Computed values

formula & symmetry & theory & result \\
\hline
GaVTi$_{2}$ (100) surface & Fm$\bar{3}$m, #225 & r²SCAN & surface energy 1.9 J/m² \\
Ni4AlAs3 & P-6m2 & r2SCAN+DMFT at 600 K with a fixed double counting, paramagnetic & paramagnet's gap by DMFT 0.0 eV; mass enhancement by DMFT 1.21; electronic heat capacity coefficient γ by DMFT, per formula unit 10.9 mJ/(mol K²); largest instantaneous local moment along one axis by DMFT 1.02 μB; paramagnet's largest lasting local moment along one axis by DMFT 0.06 μB \\